Simulation summary

According to GGA-PBEsol, tetragonal Cr2Rh3Zn (P4/mmm, No. 123) has a bulk modulus B of 221 GPa.
According to LDA, In4GaAs4Sb (Cm) has a computed band gap of 0.00 eV.
According to r²SCAN, the (110) face of cubic SrAuBi (F-43m, No. 216) (12.5 Å thick film) has an EA of 3.38 eV.
At the HSE12s level, the (010) face of orthorhombic Au3Ag4 (Immm, No. 71) (4.1 Å thick film) (remark: doubtful) shows an electron work function of 4.57 eV.
According to TASK, polonium-site phosphorus (PPo) in cubic Ba2CdPoO6 (Fm-3m, No. 225) (1 out of 4) has a total spin magnetic moment of the cell of 1.047 μ_B and a largest local spin magnetic moment μ_spin of 0.169 μ_B.
According to r²SCAN, RbCaVCl6 (P312) (remark: doubtful: the run may have ended in a false, metastable or unconverged electronic or spin state) has a largest local spin magnetic moment μ_spin of 1.916 μ_B.
According to r2SCANh, cadmium-site zinc (ZnCd) in ilmenite CdSnO3 (1 out of 8) has a computed max. energy gap near E_F of 2.606 eV and a computed gap between the highest occupied and lowest unoccupied levels of 2.606 eV. In the lab, undoped CdSnO3 (ilmenite, R-3) shows a band gap of 3.07 eV.
According to r2SCAN+D3(BJ)+SOC, the (100) face of tetragonal Cs2SCl4Br2 (I4/mmm, No. 139) (11.1 Å thick film) has a surface energy per unit area of 0.20 J m⁻².